According to r2SCAN, a two-dimensional crystal of Hf3S3Se2Te has a unit-cell edge length a of 6.490 angstrom and a z_max − z_min of the atomic positions of 3.239 angstrom.
According to optB88-vdW, Nb3SiN (110) in Cmcm (d_slab = 6.3 Å) (remark: doubtful: it includes the strain energy of another functional's geometry) has a surface energy per unit area of 2.49 J/m2.
According to HSE06, barite-type KBF4 (100) (d_slab = 4.3 Å) has a nearest-neighbor distance averaged over all atoms of 1.616 angstrom, a separation of the film's two opposite outermost atomic planes of 3.647 angstrom and a minimum nearest-neighbour distance of 1.385 angstrom.
According to r2SCAN, LaAu2ZnGa2 (11-20) in P-3m1 (d_slab = 8.7 Å) has a surface energy per unit area of 1.01 J/m2.
At the AK13 level, PtTeSe3S in P1 (remark: doubtful) shows an orientationally averaged effective hole mass (harmonic average) of 0.745 m0.
According to r2SCAN, neutral scandium on the palladium site (10-fold site) in ScPd5Sb in P4/mmm (28-site supercell, all Δμ = 0 relative to the elemental phases) has an energy of formation of 0.39 eV.
According to r2SCAN, WFe2Al in P4/mmm has a theoretical band gap of 0.00 eV.
At the mBEEF level, a neutral Ca interstitial in CaLa6Te8 in I4/mmm (30-atom cell) shows a DOS near EF (about ±0.4 eV) of 0.588 states/eV per atom.
At the vdW-DF-C09 level, In3AlGa2P6 in Cm shows an orientationally averaged effective hole mass (harmonic average) of 0.203 m0.
According to r2SCAN+rVV10, MnTiF6 (001) in Fm-3m (d_slab = 4.0 Å) has an EA of 5.04 eV.
At the r2SCAN level, InGa3AsPSb2 in I212121 shows a volume per atom of 26.5 Å³/atom.
According to HSE12s, La5Ir2Zn5 (100) in C2/m (d_slab = 11.5 Å) has a workfunction of 2.62 eV.
According to r2SCAN, La2TiN2TeS in I4mm has a volume per atom of 20.2 Å³/atom.
According to PBEsol, the (110) surface of LiZrRhPb in F-43m (11.5 Å film) has a workfunction of 3.36 eV.
At the HSE06 level, InAlBSb3 (010) in Imm2 (d_slab = 8.3 Å) (remark: doubtful) shows a theoretical min. direct gap of 0.501 eV.
At the SevenNet-l3i5 (machine-learned potential) level, Nb2MoCo (110) in P4/mmm (d_slab = 8.9 Å) shows a surface energy per unit area of 1.79 J/m2.
At the rev-vdW-DF2 level, Sn substituting for P in BaAuP in P63/mmc (12.5% Sn) shows a DOS near EF (about ±0.4 eV) of 0.229 states/eV per atom.
At the PBEsol level, the (0001) surface of Mg4Cu2Zn in R-3m (21.1 Å film) shows a surface energy per unit area of 0.91 J/m2.
According to PBEsol, a neutral titanium vacancy (site 1 of 2) in Ba3Ti4O9 in R-3m (32-atom simulation cell) has a DOS near EF (about ±0.4 eV) of 0.365 states/eV per atom, an electron spin polarization in an energy window around EF of 24.08 %, a total spin magnetic moment of the cell of 3.32 Bohr magnetons and a maximum local spin moment of 0.500 Bohr magnetons.
At the PET-OMat-S (machine-learned potential) level, KNaTeBr6 (11-20) in P312 (d_slab = 14.7 Å) shows a surface energy per unit area of 0.18 J/m2.
At the LDA level, Ni7As2Te in I4/mmm shows a DOS near EF (about ±0.4 eV) of 0.745 states/eV per atom.
According to r2SCAN+D3(BJ), O substituting for N in Sr2N2I in C2/c (1 in 12) has a substitution energy of -2.11 eV.
According to HSE06, Be2PN3 in Cmc21 has a theoretical widest DOS gap near the Fermi level EF of 6.329 eV and a theoretical energy gap between occupied and unoccupied states of 6.329 eV.
At the WC level, a neutral aluminum vacancy in AgAlSiTe4 in I-4 (35-site supercell, all Δμ = 0 relative to the elemental phases) (remark: doubtful: it includes the strain energy of another functional's geometry) shows an energy of formation of 2.66 eV.
According to HSE06, Ba5Bi2O2 (110) in C2/m (d_slab = 10.3 Å) has an EA of 2.58 eV.
At the PBEsol level, an aluminum-for-nickel substitution (site 3 of 5) in SrLaNi10 in Pmmm (substitution level 1/20) shows a DOS near EF (about ±0.4 eV) of 1.205 states/eV per atom, an electron spin polarization in an energy window around EF of -24.60 %, a total spin magnetic moment of the cell of 4.587 Bohr magnetons and a maximum local spin moment of 0.359 Bohr magnetons.
At the r2SCAN level, Li3RhH4 in Cmcm shows a unit-cell edge length b of 8.874 angstrom and a c-axis lattice parameter of 8.775 angstrom.
According to PBEsol, a potassium-for-strontium substitution in SrCa2Cu2 in P4/mbm (substitution level 1/6) has a DOS near EF (about ±0.4 eV) of 0.694 states/eV per atom.
At the r2SCAN level, an arsenic-for-germanium substitution in ScGe in Cmcm (As doping level: 7.14%) shows a unit-cell edge length a of 3.979 angstrom, a unit-cell edge length b of 10.11 angstrom, a c-axis lattice parameter of 3.792 angstrom, a doped-site bond distance d_avg, averaged over the 9 nearest neighbours of 2.825 angstrom and a relative change in volume per atom of 0.049 %.
At the r2SCAN level, the (101) surface of Co4Cu in I4/m (8.9 Å film) shows a DOS near EF (about ±0.2 eV) of 0.724 states/eV per atom, an electron spin polarization in an energy window around EF of -66.86 % and a maximum local spin moment of 2.086 Bohr magnetons.
According to PET-OMat-S (machine-learned potential), Sb substituting for Ge in Mn3GeC in R-3m (1 in 7) has a substitution energy of 0.57 eV.
According to r2SCAN+rVV10, an iron-for-platinum substitution in PtAuAgZn in P4mm (substitution level 1/8) has a DOS near EF (about ±0.4 eV) of 0.293 states/eV per atom, an electron spin polarization in an energy window around EF of -9.80 %, a total spin magnetic moment of the cell of 3.242 Bohr magnetons and a maximum local spin moment of 3.203 Bohr magnetons.